DFT results

* Al$_2$In$_4$B$_2$Sb$_5$As$_3$ in Imm2: GGA-PBEsol (remark: doubtful: the cell and its end members may not have kept one structure) energy of mixing from In2AlBAs4 and In2AlBSb4 in the Amm2 structure 56.42 meV/atom
* Pt$_2$IrY$_3$Mg$_3$ in P31m, neutral vacancy on the magnesium sublattice, supercell size: 27 atoms, reference: pure elements: r²SCAN+rVV10 formation energy 1.77 eV
* AlMoB$_4$ in Immm, carbon-for-boron substitution, sublattice concentration 1/16: PBEsol+DMFT largest lasting moment of a d shell in the paramagnet 0.128 μB, largest instantaneous moment of a d shell 1.691 μB
* In$_2$MnS$_2$Se$_2$ in Cm, copper-for-manganese substitution, sublattice concentration 1/4: GGA-PBEsol density of states within about 0.4 eV of the Fermi level 0.226 states/eV per atom, spin polarisation near the Fermi level 36.75 %, net spin moment of the cell 4.141 μB, largest spin moment on one atom 3.798 μB
* KClF2 in R-3m: SCAN+rVV10 calculated band gap 3.83 eV
* Ruddlesden–Popper Ti$_2$Sr$_3$O$_7$ in I4/mmm, molybdenum-for-strontium substitution (12-fold site), sublattice concentration 1/12: r²SCAN+rVV10 calculated widest gap near the Fermi level 2.006 eV, calculated gap between filled and empty levels 0.183 eV [measured: undoped Ti2Sr3O7 (layered perovskite, I4/mmm): band gap 3.2 eV]
* GaCoTaLi in F$\bar{4}$3m: WC (remark: doubtful: it includes the strain energy of another functional's geometry) formation energy -0.32 eV/atom
* NiPtSi$_2$ in P2$_1$/m: GGA-PBEsol density of states within about 0.4 eV of the Fermi level 0.305 states/eV per atom, shear modulus (Hill average) 82.94 GPa, Young's modulus (Hill average) 217.7 GPa, Poisson's ratio (Hill average) 0.312, longitudinal speed of sound in a polycrystal 5.621 km/s, transverse speed of sound in a polycrystal 2.938 km/s
* Zr$_2$Lu$_2$O$_7$ in C2/m, (010) slab, 9.2 Å thick: r²SCAN+D3(BJ)-ATM ionization potential 6.27 eV
* HfNb2B4 in Immm, (100) surface, 7.9 Å film: r²SCAN density of states within about 0.2 eV of the Fermi level 0.274 states/eV per atom
* VNbSc$_2$O$_8$ in Amm2: GGA-PBEsol (remark: doubtful) hole mass (harmonic mean over directions) 2.145 m_e
* AgNbZr$_2$ in P4/mmm, (110) slab, 4.8 Å thick: DFT-LDA (remark: doubtful: it includes the strain energy of another functional's geometry) surface energy 1.91 J/m2
* RhRb$_3$F$_6$ in P$\bar{1}$, neutral vacancy on the fluorine sublattice (site 1 of 3), supercell size: 30 atoms, reference: pure elements: GGA-PBEsol formation energy 4.34 eV
* A15 IrTi$_3$, magnesium-for-iridium substitution, 12.5% Mg-doped: SCAN+rVV10 density of states within about 0.4 eV of the Fermi level 1.279 states/eV per atom
* WNb in Cmmm: rMS-RPBEl volume 16.6 Å³/atom
* ZnMoO4 in P21/c: HSE lattice constant a 6.014 Å, lattice constant b 10.24 Å, lattice constant c 11.86 Å, density 2.376 g/cm³, mean distance to the nearest neighbour 1.777 Å, β of the conventional cell 120.4 ° [measured: ZnMoO4 (P-1): density 4.34 g/cm³]